CsBaAs [P4/nmm]; r2SCAN meta-GGA; electron effective mass m* 0.30 m_e
Sr2Ir2GaSn [P4mm]; r2SCAN meta-GGA; resistivity ρ at 300 K 55.0 micro-ohm cm